First-principles data

Formula	Space group	Theory	Result
BaGa2Te4	P4/nbm	r²SCAN+rVV10	ρ 5.38 g/cm3; formation energy with respect to competing phases -48 meV per atom; cohesive energy of the solid 3.55 eV atom⁻¹
trigonal RbLa3In2Te3	P3m1	r²SCAN+rVV10	ρ 5.83 g/cm3; cohesive energy of the solid 4.33 eV atom⁻¹; density of states at the Fermi energy 0.26 per eV per atom